Computed values

At the PBE0 level, Cd2InGa3S8 [C2] (remark: doubtful: it includes the strain energy of another functional's geometry) shows a formation energy referenced to the Ama2 phases of CdIn2S4 and CdGa2S4 of -14.83 meV atom⁻¹.